Simulation summary

Calculations on a bilayer of α-In2Se3-type Ga2Se3 (fourfold side down) in AbBcA CaAbC stacking (sites lettered from the bottom, anions in capitals) with DFT-LDA (remark: not checked against measurements; rough, as the gap is nearly or fully closed) yield an energy relative to AbBcA BcCaB stacking of 8.97 meV per unit cell, an interlayer spacing between the facing atomic planes of 3.091 Å, an electrostatic potential step (vacuum above minus below) of -2142.0 mV, an interlayer shear mode of rigid layers of 12.1 cm-1 and an interlayer breathing mode of rigid layers of 23.6 cm-1.
Calculations on a bilayer of α-In2Se3-type Ga2S3 (fourfold side down) with its upper layer shifted 5/12 of the cell's long diagonal from AbBcA AbBcA stacking (sites lettered from the bottom, anions in capitals, AbBcA BcCaB is at 1/3) with r2SCAN+rVV10 (remark: not checked against measurements) yield an energy relative to AbBcA BcCaB stacking of 7.99 meV per unit cell, an interlayer spacing between the facing atomic planes of 3.213 Å and an electrostatic potential step (vacuum above minus below) of -3139.6 mV.